AgZnZr4 (space group P4/mmm), (110) face, 9.2 Å thin film by MACE-MPA-0 (machine-learned potential) → E_surf 1.51 J m-2
Hf3InZn2 (space group P4/mmm) by PET-OMat-S (machine-learned potential) → softest optical mode frequency at q = 0 (negative if unstable) 61.26 cm⁻¹